(100)-oriented SiGe surface [Ama2], 9.8 Å layer with hydrogen surface passivation
functional: HSE06@PBE
ionization energy: 4.82 eV

Ge2AsP [Cm], 2D sheet, 2-layer stack
functional: LDA
remark: doubtful
ionization energy: 4.94 eV